First-principles data

* Rb$_{6}$CaTe$_{4}$ [P6$_{3}$mc, hexagonal]: r2SCAN+rVV10 mean Bader basin volume (Rb) 32.2 Å³, mean Bader basin volume (Ca) 16.2 Å³, mean Bader basin volume (Te) 66.7 Å³
* Fr$_{2}$MoI$_{6}$ [Fm$\bar{3}$m, cubic]: r2SCAN+U+rVV10 mean Bader basin volume (Fr) 42.4 Å³, mean Bader basin volume (Mo) 16.8 Å³, mean Bader basin volume (I) 46.5 Å³
* Sc2HfAu3 [Cmmm]: r2SCAN meta-GGA mean Bader basin volume (Sc) 11.1 Å³, mean Bader basin volume (Hf) 14.1 Å³, mean Bader basin volume (Au) 26.8 Å³
* TiNbMnRh [P4mm, tetragonal]: r2SCAN meta-GGA mean Bader basin volume (Ti) 10.2 Å³, mean Bader basin volume (Nb) 15.9 Å³, mean Bader basin volume (Mn) 16.0 Å³, mean Bader basin volume (Rh) 19.0 Å³
* ZnCoO3 [C2/c]: r2SCAN+U mean Bader basin volume (Zn) 10.0 Å³, mean Bader basin volume (Co) 6.7 Å³, mean Bader basin volume (O) 11.1 Å³
* AlB2-type U$_{2}$Ti: r2SCAN meta-GGA mean Bader basin volume (U) 21.8 Å³, mean Bader basin volume (Ti) 10.8 Å³
* CsRb$_{2}$PdF$_{5}$ [P4/mbm, tetragonal]: r2SCAN meta-GGA mean Bader basin volume (Cs) 35.4 Å³, mean Bader basin volume (Rb) 24.1 Å³, mean Bader basin volume (Pd) 20.1 Å³, mean Bader basin volume (F) 15.8 Å³
* ZnAlSn$_{2}$As$_{4}$ [I$\bar{4}$2m, tetragonal]: r2SCAN+rVV10 mean Bader basin volume (Zn) 16.3 Å³, mean Bader basin volume (Al) 7.9 Å³, mean Bader basin volume (Sn) 26.0 Å³, mean Bader basin volume (As) 32.7 Å³
* RbGeIBr$_{2}$ [P2$_{1}$/m, monoclinic]: r2SCAN+rVV10 mean Bader basin volume (Rb) 28.5 Å³, mean Bader basin volume (Ge) 23.3 Å³, mean Bader basin volume (I) 49.5 Å³, mean Bader basin volume (Br) 38.7 Å³
* CaBi$_{3}$Ru$_{4}$O$_{14}$ [C2, monoclinic]: r2SCAN meta-GGA mean Bader basin volume (Ca) 11.6 Å³, mean Bader basin volume (Bi) 16.5 Å³, mean Bader basin volume (Ru) 10.7 Å³, mean Bader basin volume (O) 12.0 Å³
* Mn$_{2}$RuIr$_{9}$ [P4/mmm, tetragonal]: r2SCAN meta-GGA mean Bader basin volume (Mn) 9.0 Å³, mean Bader basin volume (Ru) 12.3 Å³, mean Bader basin volume (Ir) 15.3 Å³
* TiCu$_{2}$Au$_{3}$ [P4/mmm, tetragonal]: r2SCAN meta-GGA mean Bader basin volume (Ti) 10.5 Å³, mean Bader basin volume (Cu) 11.0 Å³, mean Bader basin volume (Au) 19.8 Å³
* C$_{10}$H$_{14}$N$_{2}$O$_{8}$P$_{2}$Zn$_{2}$ [P2$_{1}$/c, monoclinic]: r2SCAN+rVV10 mean Bader basin volume (N) 14.1 Å³, mean Bader basin volume (H) 5.5 Å³, mean Bader basin volume (Zn) 11.0 Å³, mean Bader basin volume (C) 10.8 Å³, mean Bader basin volume (P) 3.8 Å³, mean Bader basin volume (O) 18.1 Å³
* BiCuPdTe$_{3}$ [P2$_{1}$2$_{1}$2$_{1}$, orthorhombic]: r2SCAN+rVV10 mean Bader basin volume (Bi) 28.3 Å³, mean Bader basin volume (Cu) 16.1 Å³, mean Bader basin volume (Pd) 20.9 Å³, mean Bader basin volume (Te) 31.9 Å³
* SrCaPt$_{2}$Zn$_{2}$ [P$\bar{3}$m1, trigonal]: r2SCAN meta-GGA mean Bader basin volume (Sr) 19.3 Å³, mean Bader basin volume (Ca) 13.2 Å³, mean Bader basin volume (Pt) 31.8 Å³, mean Bader basin volume (Zn) 18.0 Å³
* LaPt$_{2}$Au$_{3}$ [P6/mmm, hexagonal]: r2SCAN meta-GGA mean Bader basin volume (La) 21.4 Å³, mean Bader basin volume (Pt) 19.5 Å³, mean Bader basin volume (Au) 19.8 Å³